Simulation summary

Crystal, Symmetry, System, Functional, Result
CrO2Cl2, P21, at 1.5 GPa, rev-vdW-DF2, V/N 18.8 Å³ per atom
ZrGeO4, C2/m, -, SevenNet-0+D3(BJ) (machine-learned potential), E_form -2.50 eV per atom
SrNiPdSn, P-6m2, -, r2SCAN, V/N 22.9 Å³ per atom
CsGdSeS, P2/m, -, LDA, net magnetic moment μ 1.75 μB/atom